{"formula": "rhodium (100) surface with adsorbed CHC", "case": "1.16 nm² cell", "xc": "rev-vdW-DF2", "remark": "a forced packing, past saturation", "average formation energy per adsorbate at a coverage of 10.3 nm⁻², relative to gas-phase CH4 and H2 [eV]": 3.00, "average formation energy per adsorbate at a coverage of 11.2 nm⁻², relative to gas-phase CH4 and H2 [eV]": 3.26}
{"formula": "Al(CH3) adlayer on the Al/Cu-terminated (001) surface of η2-CuAl (axis setting b < c < a)", "case": "1.23 nm² cell", "xc": "RPBE//rev-vdW-DF2", "remark": "not checked against measurements; lies above a mixture of thinner and denser layers in rev-vdW-DF2", "E_form per adsorbate (mean, 4.1 nm⁻², reference states Al(s), CH4(g), H2(g)) [eV]": 0.32}